{"compound": "LiMgInO3", "space_group": "Imm2", "method": "DFT (r2SCAN)", "electron density of states mass [m_e]": 0.34, "effective density of conduction states at 300 K [per cm³]": 4.9e+18, "hole mass [m_e]": 1.9, "hole density of states mass [m_e]": 5.0, "effective density of valence states at 300 K [per cm³]": 2.8e+20, "distance to the next valence band [eV]": 0.12}
{"compound": "C5H5BrN2", "space_group": "P2_1/c", "method": "r2SCAN+rVV10", "electron density of states mass [m_e]": 9.1, "effective density of conduction states at 300 K [per cm³]": 6.9e+20, "distance to the next conduction band [eV]": 0.00, "hole mass [m_e]": 24, "hole density of states mass [m_e]": 15, "effective density of valence states at 300 K [per cm³]": 1.5e+21}
{"compound": "Li2VF4", "space_group": "Imma", "method": "r2SCAN+U", "electron density of states mass [m_e]": 0.70, "effective density of conduction states at 300 K [per cm³]": 1.5e+19, "distance to the next conduction band of its spin [eV]": 0.67, "hole density of states mass [m_e]": 30, "effective density of valence states at 300 K [per cm³]": 4.1e+21, "distance to the next valence band of its spin [eV]": 0.06}
{"compound": "CuMg14AlO16", "space_group": "P4/mmm", "method": "DFT (r2SCAN)", "electron density of states mass [m_e]": 0.36, "effective density of conduction states at 300 K [per cm³]": 5.4e+18, "distance to the next conduction band [eV]": 2.41, "hole mass [m_e]": 3.9, "hole density of states mass [m_e]": 8.9, "effective density of valence states at 300 K [per cm³]": 6.6e+20}
{"compound": "LaNpN2Te", "space_group": "Cmcm", "method": "DFT (r2SCAN)", "electron density of states mass [m_e]": 6.3, "effective density of conduction states at 300 K [per cm³]": 4e+20, "distance to the next conduction band of its spin [eV]": 0.00, "distance to the conduction bottom of the other spin [eV]": 0.88, "hole mass [m_e]": 1.9, "hole density of states mass [m_e]": 3.0}
{"compound": "Ca2PdO4", "space_group": "Pbam", "method": "DFT (r2SCAN)", "electron density of states mass [m_e]": 3.8, "effective density of conduction states at 300 K [per cm³]": 1.8e+20, "distance to the next conduction band [eV]": 0.00, "hole mass [m_e]": 2.1, "hole density of states mass [m_e]": 2.1, "effective density of valence states at 300 K [per cm³]": 7.4e+19}
{"compound": "Er2Cu(SO4)2(TeO3)2", "space_group": "P-1", "method": "DFT (r2SCAN)", "electron density of states mass [m_e]": 19, "effective density of conduction states at 300 K [per cm³]": 2.1e+21, "distance to the next conduction band of its spin [eV]": 2.13, "hole density of states mass [m_e]": 17, "effective density of valence states at 300 K [per cm³]": 1.8e+21, "distance to the next valence band of its spin [eV]": 0.32}
{"compound": "CuFeF6", "space_group": "R-3", "method": "r2SCAN+U", "electron density of states mass [m_e]": 7.5, "effective density of conduction states at 300 K [per cm³]": 5.2e+20, "distance to the next conduction band of its spin [eV]": 0.20, "distance to the conduction bottom of the other spin [eV]": 2.10, "hole mass [m_e]": 2.8, "hole density of states mass [m_e]": 4.5}
{"compound": "CaSO4 (calcium sulphate)", "space_group": "I4_1/amd", "method": "DFT (r2SCAN)", "electron density of states mass [m_e]": 0.57, "effective density of conduction states at 300 K [per cm³]": 1.1e+19, "distance to the next conduction band [eV]": 0.64, "hole mass [m_e]": 3.8, "hole density of states mass [m_e]": 4.7, "effective density of valence states at 300 K [per cm³]": 2.5e+20}
{"compound": "Er2O2Se", "space_group": "P-3m1", "method": "DFT (r2SCAN)", "electron density of states mass [m_e]": 1.0, "effective density of conduction states at 300 K [per cm³]": 2.5e+19, "distance to the next conduction band [eV]": 1.73, "hole mass [m_e]": 0.73, "hole density of states mass [m_e]": 2.0, "effective density of valence states at 300 K [per cm³]": 7e+19}
{"compound": "C6H8CoO4", "space_group": "P2/c", "method": "r2SCAN+rVV10", "electron density of states mass [m_e]": 24, "effective density of conduction states at 300 K [per cm³]": 2.9e+21, "distance to the next conduction band of its spin [eV]": 0.00, "hole density of states mass [m_e]": 34, "effective density of valence states at 300 K [per cm³]": 5.1e+21, "distance to the next valence band of its spin [eV]": 0.00}
{"compound": "Tutton salt Tl2Co(SeO4)2·6H2O", "method": "r2SCAN+U", "electron density of states mass [m_e]": 1.3, "effective density of conduction states at 300 K [per cm³]": 3.8e+19, "distance to the next conduction band of its spin [eV]": 0.01, "distance to the conduction bottom of the other spin [eV]": 0.06, "hole density of states mass [m_e]": 12, "effective density of valence states at 300 K [per cm³]": 1e+21}
{"compound": "RbNa2InBr4", "space_group": "P2/m", "method": "r2SCAN+rVV10", "electron density of states mass [m_e]": 1.1, "effective density of conduction states at 300 K [per cm³]": 2.9e+19, "distance to the next conduction band [eV]": 0.70, "hole mass [m_e]": 1.3, "hole density of states mass [m_e]": 2.8, "effective density of valence states at 300 K [per cm³]": 1.2e+20}
{"compound": "Sm2PuN4", "space_group": "Pbam", "method": "DFT (r2SCAN)", "electron density of states mass [m_e]": 5.6, "effective density of conduction states at 300 K [per cm³]": 3.3e+20, "distance to the next conduction band of its spin [eV]": 0.00, "hole mass [m_e]": 6.6, "hole density of states mass [m_e]": 13, "effective density of valence states at 300 K [per cm³]": 1.1e+21}
{"compound": "Li2BrCl", "space_group": "P3m1", "method": "DFT (r2SCAN)", "electron density of states mass [m_e]": 0.47, "effective density of conduction states at 300 K [per cm³]": 8.1e+18, "distance to the next conduction band [eV]": 2.06, "hole mass [m_e]": 2.3, "hole density of states mass [m_e]": 5.4, "effective density of valence states at 300 K [per cm³]": 3.1e+20}
{"compound": "YFeO3 (yttrium orthoferrite)", "space_group": "C2/m", "method": "r2SCAN+U", "electron density of states mass [m_e]": 14, "effective density of conduction states at 300 K [per cm³]": 1.4e+21, "distance to the next conduction band of its spin [eV]": 0.27, "hole mass [m_e]": 8.1, "hole density of states mass [m_e]": 13, "effective density of valence states at 300 K [per cm³]": 1.2e+21}